First-principles data

LuMg2Rh2 [I4/mmm] / r2SCAN / formation energy -0.66 eV per atom
K3LuH6 [No. 14] / HSE06 / formation energy -0.33 eV per atom
LiInSe2 (lithium selenoindate) [No. 166] / r²SCAN+rVV10 / formation energy -0.99 eV per atom
LiSi3CN3 [No. 36] / HSE06 / formation energy -0.91 eV per atom